DFT results

## bare rutile TiO2(110), surface Ti atom (bonded to 5 O, and to N of the adsorbate; 1.2 Å below the adsorbate-free surface's top heavy atom; one of 2 alike) beside reacted Hf(NMe2)4 (split into C6H18HfN3 (on O and Ti) and C2H6N (on Ti)), coverage 0.87 per nm²
r2SCAN ΔSCF on r2SCAN+rVV10 geometries results
remark: its lab check passed, but had no case like this; other products may be lower; less sure, as electrons probably drifted into a level that the hole pulls down; less sure for a transition metal in a compound
core-level Ti 2p3/2 binding-energy shift (relative to the substrate's own line): 0.03 eV
final-state (screening) part of the Ti 2p3/2 shift (relative to the substrate's own line): -0.14 eV